First-principles data

[TASK] monoclinic Ba2CPNBr2 (Cm, #8): median energy of the optical transitions = 8.964 eV
[HSE06] tetragonal Ga2VPO8 (P-4, #81), superlattice period 2 + 2: median energy of the optical transitions = 10.74 eV
[r2SCAN+rVV10] Ga4Se4TeS (Imm2), 1 + 1 superlattice: median energy of the optical transitions = 5.560 eV
[HSE06] monoclinic ScGaInAlN4 (Pm, #6), superlattice period 1 + 1: median energy of the optical transitions = 7.617 eV